- BaTiS4 (001) (C2/c), thickness t = 5.6 Å: r2SCAN surface energy 0.2 J/m2
- Ca3Pd2Sn3 (010) (C2/m), thickness t = 6.9 Å: r2SCAN surface energy 1.1 J/m2
- TiW2 (100) (I4/mmm), thickness t = 11.0 Å: PBEsol surface energy 3.4 J/m2
- BeGeSb2 (110) (I-42d), thickness t = 8.2 Å: HISS (remark: doubtful: it includes the strain energy of another functional's geometry) surface energy 0.8 J/m2